* Sn₃V₂Se₁₀ (#164), pressurized to 2 GPa: HSE06+D3(BJ) net magnetic moment μ 0.13 Bohr magnetons per atom
* TaMnNi₂O₆ (#146): r2SCAN+rVV10 net magnetic moment μ 0.40 Bohr magnetons per atom
* MoV₂TaO₆ (#146), (0001)-plane biaxial strain: +1.6%: MS2 (remark: doubtful: the cells may differ in a second way, such as a distortion that only some of them made, so their differences needn't come from the stated change) net magnetic moment μ 0.41 Bohr magnetons per atom
* CoFeSi (#62): HISS net magnetic moment μ 1.27 Bohr magnetons per atom
* Pt₂Ni₃Co₅ (#38), under +6.75% shear between [010] and [001]: HSEsol net magnetic moment μ 1.35 Bohr magnetons per atom
* U₂RbKO₆ (#225), +2% axial strain in the [111] direction: GGA-PBEsol net magnetic moment μ 0.20 Bohr magnetons per atom
* wurtzite manganese monosulfide, up-up-down-down spin configuration: BLYP net magnetic moment μ 0.00 Bohr magnetons per atom
* Pt3Ni4 (R3): AM05 net magnetic moment μ 0.54 Bohr magnetons per atom
* ReMoNb₂Te₈ (#156): HSE06 hybrid DFT net magnetic moment μ 0.19 Bohr magnetons per atom
* MnZnAsO (#129), 90° spin spiral: DFT-LDA net magnetic moment μ 0.00 Bohr magnetons per atom
* Ni₂PtFe₃ (#156): MS-PBEl net magnetic moment μ 1.66 Bohr magnetons per atom
* Fe₃Ge (#221): DFT-LDA net magnetic moment μ 1.53 Bohr magnetons per atom; vs lab value: saturation moment per atom 1.65 μB (cubic L1_2 (ε1), 0 K)
* cubic Laves phase Ir₂U: mBEEF net magnetic moment μ 0.51 Bohr magnetons per atom
* Fe5PbAl4 (P4/mmm): OFR2 net magnetic moment μ 0.62 Bohr magnetons per atom
* Al₂Mn₃Si (#65): DFT-LDA net magnetic moment μ 1.05 Bohr magnetons per atom
* Nb2Ti4Co3 (P-3m1): MS-PBEl net magnetic moment μ 0.24 Bohr magnetons per atom
* MnCoIn (I4mm): GGA-PBEsol net magnetic moment μ 1.63 Bohr magnetons per atom
* GaPt₂Fe (#139), -1% axial strain in the [001] direction: r2SCAN meta-GGA net magnetic moment μ 0.86 Bohr magnetons per atom
* Hf2Ti2Cr3N7 (R3m), at 12 GPa: TM net magnetic moment μ 0.42 Bohr magnetons per atom
* Ti₂TaHfO₈ (#12), (001)-plane biaxial strain: +3%: GGA-PBEsol net magnetic moment μ 0.08 Bohr magnetons per atom
* CoNa₂F₂Cl₂ (#12), parallel magnetic moments: GGA-PBEsol net magnetic moment μ 0.43 Bohr magnetons per atom
* Au₃AgNi₂Cr₂ (#69), using the Cr₂Pd₂AgAu₃ cell parameters: r2SCAN+rVV10 net magnetic moment μ 1.08 Bohr magnetons per atom
* SnMn₄Se₈ (#166), alternating spin-up and spin-down (10-10) planes: DFT-LDA net magnetic moment μ 0.07 Bohr magnetons per atom
* Cr₂LaSi₂ (#139), -0.8% axial strain in the [110] direction: BEEF-vdW net magnetic moment μ 0.00 Bohr magnetons per atom